Crystal & System & Theory & Remark & Energy relative to AbBcBbA BcCaCcB stacking at -2 V/nm [meV per unit cell] & Energy relative to AbBcBbA BcCaCcB stacking at -1 V/nm [meV per unit cell] & Energy relative to AbBcBbA BcCaCcB stacking at -0.4 V/nm [meV per unit cell] & Energy relative to AbBcBbA BcCaCcB stacking at 0 V/nm [meV per unit cell] & Energy relative to AbBcBbA BcCaCcB stacking at 0.4 V/nm [meV per unit cell] & Energy relative to AbBcBbA BcCaCcB stacking at 1 V/nm [meV per unit cell] \\
\hline
a parallel bilayer of WSi2N4 midway between AbBcBbA BcCaCcB and AbBcBbA CaAbAaC stacking & sites lettered from the bottom, anions in capitals, in an applied vertical field D/ε0, positive upward, atoms held fixed & rev-vdW-DF2 & not checked against measurements & 10.46 & 11.03 & 11.37 & 11.60 & 11.82 & 12.16 \\